Simulation summary

| formula | system | functional | remark | result |
|---|---|---|---|---|
| gaseous Si(OEt)4 | name: tetraethoxysilane (TEOS) | PBE0-D3(BJ)//ωB97X-D3(BJ) | not checked against measurements | ionisation energy (vertical) 9.45 eV; IP_ad 9.07 eV |
| gaseous YMeCl2 | name: dichloro(methyl)yttrium | CCSD(T)//ωB97X-D3(BJ) | not checked against measurements | ionisation energy (vertical) 9.55 eV; IP_ad 8.62 eV; vertical electron affinity 1.10 eV; electron affinity E(optimized neutral) − E(optimized anion) 1.29 eV; E(neutral) − E(anion) at the anion's equilibrium geometry 1.43 eV |
| gaseous Si(allyl)Me3 | name: (allyl)trimethylsilane | r2SCAN-D4//ωB97X-D3(BJ) | not checked against measurements | ionisation energy (vertical) 8.59 eV; IP_ad 7.93 eV |
| gaseous Ru(allyl)Cl(CO) | name: (allyl)(carbonyl)chlororuthenium | B2GP-PLYP-D3(BJ)//ωB97X-D3(BJ) | not checked against measurements | ionisation energy (vertical) 8.69 eV; IP_ad 8.46 eV; vertical electron affinity 0.68 eV; electron affinity E(optimized neutral) − E(optimized anion) 1.59 eV; E(neutral) − E(anion) at the anion's equilibrium geometry 3.12 eV |
| gaseous PtF2 | name: platinum difluoride | ωB97M-V//ωB97X-D3(BJ) | not checked against measurements | ionisation energy (vertical) 11.46 eV; IP_ad 11.37 eV; vertical electron affinity 2.91 eV; electron affinity E(optimized neutral) − E(optimized anion) 3.16 eV; E(neutral) − E(anion) at the anion's equilibrium geometry 3.37 eV |
| gaseous ZrFCl | name: chlorofluorozirconium | B2GP-PLYP-D3(BJ)//ωB97X-D3(BJ) | not a one-electron transition, so may not be a spectrum's first strong band | ionisation energy (vertical) 7.39 eV |
| gaseous Sn(SH) | name: (sulfanyl)tin | CCSD(T)//ωB97X-D3(BJ) | not checked against measurements | ionisation energy (vertical) 7.05 eV; IP_ad 7.02 eV; vertical electron affinity 1.03 eV; electron affinity E(optimized neutral) − E(optimized anion) 1.18 eV; E(neutral) − E(anion) at the anion's equilibrium geometry 1.24 eV |
| gaseous NbBr5 | name: niobium pentabromide | ωB97M-V//ωB97X-D3(BJ) | not checked against measurements | ionisation energy (vertical) 10.10 eV; IP_ad (cation rearranges during geometry optimization) 9.21 eV; vertical electron affinity 3.32 eV |
| gaseous FeI(CO)3 | name: tricarbonyliodoiron | PBE0-D3(BJ)//ωB97X-D3(BJ) | not checked against measurements; a ground state's spin is unsure | ionisation energy (vertical) 8.32 eV; IP_ad 7.83 eV; electron affinity E(optimized neutral) − E(optimized anion) 2.75 eV |
| gaseous Ag(O2CH) | name: (formato)silver | ωB97M-V//ωB97X-D3(BJ) | not checked against measurements | ionisation energy (vertical) 9.74 eV; IP_ad 9.35 eV; vertical electron affinity 1.04 eV; electron affinity E(optimized neutral) − E(optimized anion) 1.22 eV; E(neutral) − E(anion) at the anion's equilibrium geometry 1.48 eV |
| gaseous ZnMe(tBu) | name: (tert-butyl)(methyl)zinc | r2SCAN-D4//ωB97X-D3(BJ) | this method's mean absolute error is over its lab check's limit | ionisation energy (vertical) 8.06 eV |
| gaseous TiO(OH)2 | name: dihydroxooxotitanium | PBE0-D3(BJ)//ωB97X-D3(BJ) | not checked against measurements | ionisation energy (vertical) 11.36 eV; IP_ad 10.02 eV; vertical electron affinity 0.94 eV; electron affinity E(optimized neutral) − E(optimized anion) 1.20 eV; E(neutral) − E(anion) at the anion's equilibrium geometry 1.49 eV |
| gaseous WF5(NEtMe) | name: (ethylmethylamido)pentafluorotungsten | B2GP-PLYP-D3(BJ)//ωB97X-D3(BJ) | not checked against measurements | ionisation energy (vertical) 10.14 eV; vertical electron affinity 2.01 eV; electron affinity E(optimized neutral) − E(optimized anion) 2.43 eV; E(neutral) − E(anion) at the anion's equilibrium geometry 2.76 eV |
| gaseous RuCp(CO) | name: carbonyl(cyclopentadienyl)ruthenium | ωB97M-V//ωB97X-D3(BJ) | not checked against measurements | ionisation energy (vertical) 6.59 eV; IP_ad 6.39 eV; vertical electron affinity 0.83 eV; electron affinity E(optimized neutral) − E(optimized anion) 1.09 eV; E(neutral) − E(anion) at the anion's equilibrium geometry 1.31 eV |
| gaseous Rh(O2CH)2 | name: bis(formato)rhodium | CCSD(T)//ωB97X-D3(BJ) | not checked against measurements | ionisation energy (vertical) 9.41 eV; vertical electron affinity 1.98 eV; electron affinity E(optimized neutral) − E(optimized anion) 2.05 eV; E(neutral) − E(anion) at the anion's equilibrium geometry 2.31 eV |
| gaseous GeHF | name: fluorogermylene | PBE0-D3(BJ)//ωB97X-D3(BJ) | - | ionisation energy (vertical) 9.86 eV |